First-principles data

We ran SCAN on the neutral Va_H defect in Pd3TlH (Pm-3m, No. 221) (supercell of 40 atoms) and found that its N(E) within ~0.4 eV of E_F is 0.292 states/eV per atom.
When a neutral C interstitial in TiFe3Al2 (P4/mmm) (24-atom cell, from the pure elements) is calculated with SevenNet-0 (machine-learned potential), the formation enthalpy is 0.8 eV.
When ZrMnZn2Cu2 (Imm2, No. 44) is calculated with HSEsol, the calculated energy band gap is 0.0 eV.
We ran HSE06 on the Cu_Hg defect in cinnabar-type HgSe (P3221, No. 154) (sublattice concentration 1/12) and found that its calculated widest DOS gap near the Fermi level E_F is 0.997 eV and its calculated HOMO-LUMO energy gap ΔE_HL is 0.000 eV. Experimentally, undoped HgSe (F-43m) has a band gap of 0.0 eV (zero-gap material).
We ran r2SCAN+rVV10 on the (1 1 0) surface of Ta2Ni3 (P4/nmm, No. 129) (t_film = 8.9 Å) and found that its N(E) within ~0.2 eV of E_F is 0.573 states/eV per atom.
When the neutral Y_i defect in Y3AlO6 (R-3, No. 148) (40-atom cell, chemical potentials of the pure elements) is calculated with r²SCAN, the formation enthalpy is 5.5 eV.
We ran HSEsol on W2VSnS8 (Imm2, No. 44) and found that its calculated energy band gap is 0.0 eV.
When a (10-10) film of Mo2GaC (approximately 8 Å thick) is calculated with PBEsol, the E_vac − E_F is 4.3 eV.
We ran MS0 on the Ti_Zr defect in Ruddlesden-Popper Ba2ZrO4 (sublattice concentration 1/5) (remark: doubtful: it includes the strain energy of another functional's geometry) and found that its energy of substitution is 0.8 eV.
We ran HSE06 on LaCuSO (R3m, No. 160) and found that its calculated energy band gap is 3.2 eV. Experiment gives LaCuSO (tetragonal, P4/nmm) an optical gap of 3.14 eV (direct).
When the (1 0 0) surface of Ta6Ru5Rh (C2/m, No. 12) (t_film = 12.5 Å) is calculated with HSE06, the E_vac − E_F is 4.6 eV.
When the (0 0 1) surface of PtNi2B (Cmcm, No. 63) (t_film = 10.5 Å) is calculated with LDA, the E_vac − E_F is 4.3 eV.
When the (11-20) surface of YTaN2 (P63/mmc, No. 194) (t_film = 6.3 Å) is calculated with r2SCAN+SOC (remark: doubtful: it includes the strain energy of another functional's geometry), the surface energy γ is 2.3 J m⁻².
We ran r²SCAN on O substituting for F in Ag8SF6 (R-3) (1 in 12) and found that its c is 9.550 Å, its average bond length at the dopant site (4 nearest neighbors) is 2.214 Å and its per-atom volume change ΔV/V_0 is -2.915 %.
We ran HSE06 on SnGe8C (Cm, No. 8) and found that its calculated energy band gap is 0.0 eV.
When the (0 1 0) surface of RbGaP (C2/m, No. 12) (t_film = 7.9 Å) is calculated with r2SCAN+SOC, the surface energy γ is 0.4 J m⁻².
When a sheet of BiIn2SbTe6 (Pm, No. 6) (2 monolayers) is calculated with r2SCAN+D3(BJ), the calculated lowest direct band-gap energy E_dir is 0.459 eV.
We ran PBEsol on the neutral La_Ba defect in Ba2LaRuO6 (R-3, No. 148) (30-atom cell, chemical potentials of the pure elements) (remark: not the ground state) and found that its formation enthalpy is -1.4 eV.
We ran GAM on the (1 0 0) surface of MgNiSn2 (Cmmm, No. 65) (t_film = 4.6 Å) (remark: doubtful: it includes the strain energy of another functional's geometry) and found that its surface energy γ is 0.6 J m⁻².
When Ag8Cd4Sn4Te15Se (Cm, No. 8) is calculated with revPBE0, the calculated widest DOS gap near the Fermi level E_F is 1.284 eV and the calculated HOMO-LUMO energy gap ΔE_HL is 1.284 eV.
When Sn substituting for Se in GeSe2 (I-42d) (1 in 32) is calculated with LDA (remark: doubtful: it includes the strain energy of another functional's geometry), the energy of substitution is 0.8 eV.
We ran HSE06 on the S_O defect (next to 1 H and 1 P) in ferroelectric RDP (RbH2PO4) (sublattice concentration 1/16) and found that its energy of substitution is 3.1 eV.
We ran r²SCAN on Li4Sr4Bi3Sb (I4mm) and found that its transverse wave speed c_T in a polycrystalline solid is 2.107 km s⁻¹ and its Debye temperature from elastic wave velocities is 225.5 K.
When the (110) surface of Bi2OSF2 (Pmc21) (3.4 Å film) is calculated with r²SCAN, the VBM depth below vacuum is 6.3 eV.
We ran r2SCAN+D3(BJ) on the neutral O_i defect in Pd7Cu3 (C2/m, No. 12) (supercell of 30 atoms) and found that its N(E) within ~0.4 eV of E_F is 0.938 states/eV per atom.
When the (0 1 0) surface of InAl3As3Sb (Cm, No. 8) (t_film = 10.4 Å) is calculated with vdW-DF-cx (remark: doubtful: it includes the strain energy of another functional's geometry), the surface energy γ is 0.8 J m⁻².
When SnPtSSe3 (P3m1) is calculated with r2SCAN+D3(BJ), the length of lattice vector a is 3.723 Å and the c is 11.45 Å.
We ran PBEsol on the Ni_Pt defect in LaPtCu4 (P-6m2, No. 187) (sublattice concentration 1/6) and found that its energy of substitution is 1.0 eV.
We ran PBEsol on SrSn3 (R-3m, No. 166) and found that its N(E) within ~0.4 eV of E_F is 0.472 states/eV per atom.
We ran optPBE-vdW on a sheet of NiO2 (P63mc) (4 layers) and found that its VBM depth below vacuum is 8.3 eV.
We ran r²SCAN on the neutral Va_Ti defect in CsTiTe2 (C2/c, No. 15) (supercell of 32 atoms) and found that its average outward relaxation of the first-neighbor shell around the defect is 0.080 Å and its greatest distance moved by any host atom is 0.262 Å.
When the Zn_Fe defect in FeCo3PtNi3 (R-3m, No. 166) (sublattice concentration 1/4) is calculated with PBEsol, the N(E) within ~0.4 eV of E_F is 1.146 states/eV per atom, the spin polarization P close to the Fermi level is -53.40 %, the net spin magnetisation per cell is 35.28 μ_B and the largest atomic spin magnetic moment is 2.814 μ_B.